First-principles data

Compound	Case	Theory	Remark	Change in work function on coating [eV]
bare W(110)	ordered monolayer of the phosphonic acid C10H6F17O3P (R-PO(OH)2 → RPO3* + H2, R = 1H,1H,2H,2H-perfluorodecyl), 2.83 molecules per nm², 1 per cell	r²SCAN+rVV10 on rev-vdW-DF2 geometries	this kind of calculation missed its lab check; such changes were mostly too negative	-0.82
clean Cu(111)	ordered monolayer of the alkyne C6H10 (R-C≡CH → RCC* + ½ H2, R = butyl), 3.64 molecules per nm², 1 per cell	BEEF-vdW on rev-vdW-DF2 geometries	this kind of calculation missed its lab check; such changes were mostly too negative	-1.64